Calculated properties

Within MACE-MPA-0 (machine-learned potential), FeSi-type RuSi (+0.75% (111) biaxial strain) is found to have an energy relative to the unstrained cell of 1.971 meV/atom and a mean in-plane stress, positive in tension of 3.129 GPa.
Au2InBi2 [P21/m] (+1.6% biaxial strain in the (100) plane, other dimensions held) was studied in GGA-PBEsol, where its energy relative to the unstrained cell equals 6.510 meV/atom and its mean in-plane stress, positive in tension equals 2.476 GPa.
Within GGA-PBEsol, Li4Sr4Bi3Sb [I4mm, tetragonal] (uniaxial strain ∥ [100]: -0.75%) is found to have an energy relative to the unstrained cell of 0.308 meV/atom and a uniaxial stress, positive in tension of -0.472 GPa.
Within GGA-PBEsol, Li2HgGeS2Se2 [Fmm2, orthorhombic] (+1% (001) biaxial strain) is found to have an energy relative to the unstrained cell of 0.775 meV/atom and a mean in-plane stress, positive in tension of 0.546 GPa.
Within PET-OMat-S (machine-learned potential), MgHCl [P63/mmc, hexagonal] (biaxially strained by +2.25% in the (11-20) plane, cell otherwise fixed) is found to have an energy relative to the unstrained cell of 4.519 meV/atom and a mean in-plane stress, positive in tension of 1.623 GPa.
HgCdSTe [R3m, rhombohedral] (biaxially strained by +2% in the (0001) plane, cell otherwise fixed) was studied in rev-vdW-DF2, where its energy relative to the unstrained cell equals 7.053 meV/atom and its mean in-plane stress, positive in tension equals 1.715 GPa.
Within PET-OMAD-S (machine-learned potential), Ba2YNbO6 [Fm-3m, cubic] (+0.8% (001) biaxial strain) is found to have an energy relative to the unstrained cell of 1.826 meV/atom and a mean in-plane stress, positive in tension of 2.420 GPa.
alpha-PbO2-type GeO2 (-3% (010) biaxial strain) was studied in rigid-ion Morse (force field), where its energy relative to the unstrained cell equals 30.66 meV/atom and its mean in-plane stress, positive in tension equals -18.01 GPa.
Within MACE-MPA-0 (machine-learned potential), LuMn2Sn2 [I4/mmm, tetragonal] (-3% (100) biaxial strain) (remark: not the ground state) is found to have an energy relative to the unstrained cell of 8.368 meV/atom and a mean in-plane stress, positive in tension of -2.243 GPa.
SrPd2AsP3 [Imm2, orthorhombic] (+1.6% (010) biaxial strain) was studied in PET-OMat-S (machine-learned potential), where its energy relative to the unstrained cell equals 4.270 meV/atom and its mean in-plane stress, positive in tension equals 2.013 GPa.
Hg4Zn4SeSTe6 [P1, triclinic] (+3.6% (001) biaxial strain) was studied in Stillinger-Weber (force field), where its energy relative to the unstrained cell equals 18.52 meV/atom and its mean in-plane stress, positive in tension equals 2.761 GPa.
Y3RuSn3Ge2 [P-62m, hexagonal] (uniaxial strain ∥ [1-100]: -1.5%) was studied in GGA-PBEsol (remark: doubtful), where its energy relative to the unstrained cell equals -1.133 meV/atom.
Within GGA-PBEsol, Pb4Cd2Te5Se [C2/m, monoclinic] (biaxially strained by -3% in the (001) plane, cell otherwise fixed) is found to have an energy relative to the unstrained cell of 19.03 meV/atom and a mean in-plane stress, positive in tension of -3.568 GPa.
Within GGA-PBEsol, Ni3ZnO7 [R-3, rhombohedral] (+1% (0001) biaxial strain) is found to have an energy relative to the unstrained cell of 1.995 meV/atom and a mean in-plane stress, positive in tension of 3.391 GPa.
wurtzite GaAs [P63mc] (+5.4% shear strain between [0001] and [1-100]) was studied in PBEsol+D3(BJ), where its energy relative to the unstrained cell equals 7.049 meV/atom and its shear stress equals 1.851 GPa.
Within PET-OMat-S (machine-learned potential), Co3Ni [P-6m2, hexagonal] (+0.5% (0001) biaxial strain) is found to have an energy relative to the unstrained cell of 0.640 meV/atom and a mean in-plane stress, positive in tension of 1.878 GPa.
Within GAM, chalcopyrite CuInSe2 (+5.4% [001]/[100] shear strain) is found to have an energy relative to the unstrained cell of 6.928 meV/atom and a shear stress of 1.509 GPa.
Within GGA-PBEsol, an ultrathin sheet of Bi2O2ClBr (biaxially strained in plane by -1%) is found to have an energy relative to the unstrained cell of 2.207 meV/atom and a mean in-plane stress, positive in tension of -1.367 N/m.
Within HSE03, Ti3Mo5 [P4/mmm] (+2.4% biaxial strain in the (110) plane) (remark: doubtful) is found to have an energy relative to the unstrained cell of 9.798 meV/atom.
Within GGA-PBEsol, Ta3Cu5 [P4/mmm, tetragonal] (biaxially strained by +2.4% in the (001) plane, cell otherwise fixed) (remark: doubtful) is found to have an energy relative to the unstrained cell of 18.63 meV/atom.
Within Stillinger-Weber (force field), Cd5SSeTe3 [R3m, rhombohedral] (+3% (0001) biaxial strain) is found to have an energy relative to the unstrained cell of 15.63 meV/atom and a mean in-plane stress, positive in tension of 2.636 GPa.
Within EAM (force field), PtAuAg2 [R-3m] (+1.2% uniaxial strain along [0001]) is found to have an energy relative to the unstrained cell of 0.908 meV/atom and a uniaxial stress, positive in tension of 1.497 GPa.
Within EAM (force field), Ru (uniaxial strain ∥ [11-20]: +1.5%) is found to have an energy relative to the unstrained cell of 3.570 meV/atom and a uniaxial stress, positive in tension of 3.689 GPa.
Sr2FeTaO6 [P4/mmm, tetragonal] (+1% (001) biaxial strain) was studied in PET-OMat-S (machine-learned potential), where its energy relative to the unstrained cell equals 2.715 meV/atom and its mean in-plane stress, positive in tension equals 3.271 GPa.
AlBiS [Cmc21, orthorhombic] (-1% (001) biaxial strain) was studied in MACE-MPA-0 (machine-learned potential), where its energy relative to the unstrained cell equals 1.410 meV/atom and its mean in-plane stress, positive in tension equals -0.831 GPa.
Within PET-MAD-S 1.6+D3(BJ) (machine-learned potential), ScHSSe [Cmc21, orthorhombic] (biaxially strained by +3% in the (010) plane, cell otherwise fixed) is found to have an energy relative to the unstrained cell of 13.07 meV/atom and a mean in-plane stress, positive in tension of 3.032 GPa.
RbCuWO4 [I-4] (-1.5% biaxial strain in the (001) plane) was studied in GGA-PBEsol, where its energy relative to the unstrained cell equals 1.808 meV/atom and its mean in-plane stress, positive in tension equals -0.848 GPa.
antiperovskite Ba3SnO [Pm-3m, cubic] (+2.4% (110) biaxial strain) was studied in GGA-PBEsol, where its energy relative to the unstrained cell equals 9.217 meV/atom and its mean in-plane stress, positive in tension equals 1.950 GPa.
Within GGA-PBEsol, GaAl5As6 [Pmm2] (+1.2% biaxial strain in the (001) plane) is found to have an energy relative to the unstrained cell of 2.132 meV/atom and a mean in-plane stress, positive in tension of 1.251 GPa.
Within EAM (force field), A15 Zr3Au [Pm-3n, cubic] (-2% (110) biaxial strain) is found to have an energy relative to the unstrained cell of 4.669 meV/atom and a mean in-plane stress, positive in tension of -1.690 GPa.
Ti5Ni3 [P4/mmm, tetragonal] (+2.4% (001) biaxial strain) was studied in SevenNet-0 (machine-learned potential), where its energy relative to the unstrained cell equals 4.521 meV/atom and its mean in-plane stress, positive in tension equals 2.316 GPa.
Within GGA-PBEsol, brookite TiO2 [Pbca] (+3.38% shear strain between [001] and [010]) is found to have an energy relative to the unstrained cell of 3.273 meV/atom and a shear stress of 2.904 GPa.